{"formula": "ordered Pd2In0.5Al0.5 (0 0 1)", "sg": "P2_1/m", "xc": "r2SCAN meta-GGA", "molecular H2 adsorption energy (DFT, r2SCAN) [eV]": -0.13}
{"formula": "AlAuTi (10-13)", "sg": "P6_3/mmc", "xc": "r2SCAN meta-GGA", "surface energy per unit area [J m⁻²]": 1.6}